Relaxed structures from a DFT study of the etch step *NH + HI(g) → I (on 1 Ga) + *NH-H (HI splitting its H-I bond) on GaN(10-10), with one F on each top Ga and one H on each top N

They can include metastable forms, forms that only their symmetry keeps from distorting, and reference structures, such as a clean host or a free molecule. Many lattices were held, and may come from another functional. Learned potentials proposed many of the starting structures, and made any amorphous part.

A slab (12 F, 48 Ga, 13 H, 1 I and 48 N atoms), relaxed in r2SCAN+rVV10 with the first 60 atoms held:
122
Lattice="10.8451 0 0 -4.9375 9.0948 0 0 0 27.5" pbc="T T F"
F 1.775 0.061 6
F 4.566 1.577 6
F 7.358 3.093 6
F -0.695 4.609 6
F 2.098 6.124 6
F 4.889 7.641 6
H 8.356 1.256 6.646
H 0.303 2.772 6.646
H 3.095 4.287 6.646
H 5.887 5.803 6.646
H -2.166 7.319 6.646
H 0.626 8.835 6.646
Ga 1.409 0.735 7.594
N 8.537 0.923 7.599
Ga 4.201 2.25 7.594
N 0.484 2.439 7.599
Ga 6.993 3.766 7.594
N 3.276 3.954 7.599
Ga -1.06 5.282 7.594
N 6.068 5.47 7.599
Ga 1.732 6.798 7.594
N -1.985 6.986 7.599
Ga 4.524 8.314 7.594
N 0.807 8.502 7.599
Ga 6.811 0.772 8.478
N 3.098 0.953 8.52
Ga -1.242 2.288 8.478
N 5.89 2.469 8.52
Ga 1.55 3.803 8.478
N -2.163 3.984 8.52
Ga 4.343 5.319 8.478
N 0.629 5.5 8.52
Ga -3.711 6.835 8.478
N 3.421 7.016 8.52
Ga -0.918 8.351 8.478
N -4.632 8.532 8.52
Ga 0 0 10.345
N 7.122 0.199 10.312
Ga 2.792 1.516 10.345
N -0.931 1.714 10.311
Ga 5.585 3.031 10.345
N 1.862 3.23 10.311
Ga -2.469 4.547 10.345
N 4.654 4.746 10.312
Ga 0.324 6.063 10.345
N -3.399 6.262 10.312
Ga 3.116 7.579 10.345
N -0.607 7.778 10.311
Ga 5.423 0 11.237
Ga 8.214 1.516 11.238
Ga 0.162 3.032 11.237
Ga 2.954 4.548 11.237
Ga 5.746 6.063 11.238
Ga -2.307 7.579 11.237
N 1.7 0.198 11.264
N 4.492 1.714 11.264
N 7.284 3.23 11.265
N -0.769 4.745 11.264
N 2.024 6.261 11.264
N 4.816 7.777 11.264
Ga 1.397 0.757 13.101
N 8.519 0.956 13.073
Ga 4.188 2.273 13.1
N 0.465 2.471 13.073
Ga 6.98 3.789 13.101
N 3.259 3.987 13.072
Ga -1.072 5.305 13.1
N 6.051 5.504 13.073
Ga 1.719 6.821 13.1
N -2.003 7.019 13.073
Ga 4.511 8.336 13.101
N 0.789 8.534 13.073
Ga 6.819 0.756 13.994
N 3.097 0.957 14.03
Ga -1.234 2.274 13.996
N 5.888 2.471 14.029
Ga 1.559 3.788 13.994
N -2.165 3.988 14.03
Ga 4.35 5.306 13.994
N 0.628 5.503 14.03
Ga -3.704 6.824 13.994
N 3.418 7.019 14.03
Ga -0.911 8.336 13.995
N -4.635 8.537 14.03
N 7.124 0.196 15.824
N -0.928 1.71 15.825
N 1.863 3.228 15.823
N 4.655 4.744 15.823
N -3.397 6.26 15.821
N -0.606 7.776 15.825
Ga -0.006 0.011 15.87
Ga 2.786 1.531 15.866
Ga 5.577 3.047 15.864
Ga -2.477 4.563 15.864
Ga 0.315 6.078 15.865
Ga 3.107 7.593 15.867
N 1.722 0.168 16.742
Ga 8.226 1.497 16.748
N 4.512 1.683 16.75
Ga 0.172 3.012 16.748
N 7.301 3.2 16.743
N -0.753 4.715 16.745
Ga 5.76 6.043 16.749
N 4.829 7.741 16.742
Ga 2.967 4.524 16.753
N 2.04 6.227 16.751
Ga -2.297 7.559 16.75
Ga 0.498 9.073 16.754
H 1.532 0.469 17.708
H 4.327 2.023 17.701
H 7.117 3.535 17.696
H -0.934 5.05 17.699
H 1.856 6.568 17.702
H 4.684 8.061 17.71
F 6.152 5.338 18.342
F -1.925 6.853 18.348
F 8.566 0.862 18.373
F 0.524 2.376 18.371
F 3.348 3.842 18.351
F 0.864 8.383 18.353
H 6.967 7.082 20.106
I 6.196 8.503 20.116

A slab (12 F, 48 Ga, 13 H, 1 I and 48 N atoms), relaxed in r2SCAN+rVV10 with the first 60 atoms held:
122
Lattice="10.8451 0 0 -4.9375 9.0948 0 0 0 27.5" pbc="T T F"
F 1.775 0.061 6
F 4.566 1.577 6
F 7.358 3.093 6
F -0.695 4.609 6
F 2.098 6.124 6
F 4.889 7.641 6
H 8.356 1.256 6.646
H 0.303 2.772 6.646
H 3.095 4.287 6.646
H 5.887 5.803 6.646
H -2.166 7.319 6.646
H 0.626 8.835 6.646
Ga 1.409 0.735 7.594
N 8.537 0.923 7.599
Ga 4.201 2.25 7.594
N 0.484 2.439 7.599
Ga 6.993 3.766 7.594
N 3.276 3.954 7.599
Ga -1.06 5.282 7.594
N 6.068 5.47 7.599
Ga 1.732 6.798 7.594
N -1.985 6.986 7.599
Ga 4.524 8.314 7.594
N 0.807 8.502 7.599
Ga 6.811 0.772 8.478
N 3.098 0.953 8.52
Ga -1.242 2.288 8.478
N 5.89 2.469 8.52
Ga 1.55 3.803 8.478
N -2.163 3.984 8.52
Ga 4.343 5.319 8.478
N 0.629 5.5 8.52
Ga -3.711 6.835 8.478
N 3.421 7.016 8.52
Ga -0.918 8.351 8.478
N -4.632 8.532 8.52
Ga 0 0 10.345
N 7.122 0.199 10.312
Ga 2.792 1.516 10.345
N -0.931 1.714 10.311
Ga 5.585 3.031 10.345
N 1.862 3.23 10.311
Ga -2.469 4.547 10.345
N 4.654 4.746 10.312
Ga 0.324 6.063 10.345
N -3.399 6.262 10.312
Ga 3.116 7.579 10.345
N -0.607 7.778 10.311
Ga 5.423 0 11.237
Ga 8.214 1.516 11.238
Ga 0.162 3.032 11.237
Ga 2.954 4.548 11.237
Ga 5.746 6.063 11.238
Ga -2.307 7.579 11.237
N 1.7 0.198 11.264
N 4.492 1.714 11.264
N 7.284 3.23 11.265
N -0.769 4.745 11.264
N 2.024 6.261 11.264
N 4.816 7.777 11.264
Ga 1.396 0.752 13.102
N 8.515 0.937 13.058
Ga 4.192 2.272 13.094
N 0.468 2.471 13.067
Ga 6.961 3.795 13.087
N 3.273 3.992 13.061
Ga -1.074 5.314 13.095
N 6.069 5.527 13.099
Ga 1.718 6.838 13.094
N -2.003 7.024 13.091
Ga 4.519 8.323 13.103
N 0.765 8.537 13.09
Ga 6.817 0.753 13.993
N 3.096 0.954 14.024
Ga 9.593 2.27 13.956
N 5.887 2.472 14.025
Ga 1.562 3.818 13.958
N 8.665 3.982 13.984
Ga 4.357 5.313 13.997
N 0.627 5.527 14.01
N 3.417 7.02 14.033
N -4.619 8.519 14.044
Ga -3.662 6.82 14.077
Ga -0.931 8.327 14.054
Ga 10.786 0.005 15.846
N 7.118 0.181 15.814
Ga 2.817 1.593 15.819
N 9.873 1.692 15.765
N 1.883 3.271 15.767
Ga 8.341 4.493 15.814
N 4.665 4.759 15.82
Ga 5.57 3.054 15.861
Ga 0.329 6.073 15.862
Ga 3.108 7.584 15.875
N -0.651 7.776 15.91
N -3.329 6.248 15.954
Ga 0.167 3 16.602
N -0.761 4.642 16.584
N 4.505 1.69 16.732
N 7.293 3.162 16.742
N 1.52 0.573 16.818
Ga 8.217 1.471 16.751
Ga 2.971 4.539 16.75
Ga 5.777 6.027 16.811
N 2.037 6.234 16.763
N 4.84 7.723 16.759
Ga 0.499 9.083 16.775
Ga -2.006 7.1 17.197
H -3.044 8.938 17.429
H 1.177 1.199 17.581
H -0.811 4.887 17.581
H 4.313 2.031 17.683
H 7.098 3.523 17.684
H 1.823 6.55 17.716
H 4.671 8.091 17.704
F 8.724 0.793 18.315
F 0.434 2.537 18.315
F 3.284 3.77 18.322
F 5.99 5.1 18.325
F -0.636 6.455 18.264
F 1.005 8.675 18.421
I -3.2 7.693 19.411
